| crystal | space group | functional | remark | result | experiment |
|---|---|---|---|---|---|
| EuNi3 | #166 | DFT (r2SCAN) | - | elastic constant C12 57.71 GPa; elastic constant C13 29.28 GPa; elastic constant C33 129.4 GPa; elastic constant C44 14.80 GPa; largest spin moment on one atom 6.745 μB; Poisson's ratio (Hill average) 0.302 | - |
| MnPtNi2 | P4/mmm | DFT-PBEsol | - | elastic constant C12 181.3 GPa; elastic constant C13 166.0 GPa; elastic constant C33 303.6 GPa; elastic constant C44 142.6 GPa; largest spin moment on one atom 3.299 μB; Poisson's ratio (Hill average) 0.292 | - |
| MnNiGa | I4mm | DFT-PBEsol | - | elastic constant C12 71.82 GPa; elastic constant C13 150.3 GPa; elastic constant C33 198.9 GPa; elastic constant C44 121.1 GPa; largest spin moment on one atom 2.494 μB; Poisson's ratio (Hill average) 0.308 | - |
| VFeCoIn | F-43m | DFT-PBEsol | not the ground state | elastic constant C12 181.1 GPa; elastic constant C44 68.06 GPa; largest spin moment on one atom 0.781 μB; Poisson's ratio (Hill average) 0.396; longitudinal speed of sound in a polycrystal 5.316 km/s; transverse speed of sound in a polycrystal 2.211 km/s | - |
| chromium disilicide | #123 | rVV10 | not the ground state | elastic constant C12 94.69 GPa; elastic constant C13 106.0 GPa; elastic constant C33 243.1 GPa; elastic constant C44 119.7 GPa; largest spin moment on one atom 1.412 μB; Poisson's ratio (Hill average) 0.256 | CrSi2 (P6222): Poisson's ratio = 0.18 |
| AuV | #129 | DFT-PBEsol | - | elastic constant C12 192.5 GPa; elastic constant C13 170.4 GPa; elastic constant C33 234.5 GPa; elastic constant C44 65.22 GPa; largest spin moment on one atom 0.366 μB; Poisson's ratio (Hill average) 0.393 | - |
| CuRh2Zn | #119 | DFT-PBEsol | - | elastic constant C12 186.1 GPa; elastic constant C13 182.9 GPa; elastic constant C33 264.4 GPa; elastic constant C44 100.7 GPa; largest spin moment on one atom 0.203 μB; Drude plasma energy (along c) 3.181 eV | - |
| CoFe2Mn | #166 | DFT-PBEsol | doubtful | elastic constant C12 143.3 GPa; elastic constant C13 85.73 GPa; elastic constant C33 484.6 GPa; elastic constant C44 121.8 GPa; largest spin moment on one atom 1.341 μB; Poisson's ratio (Hill average) 0.241 | - |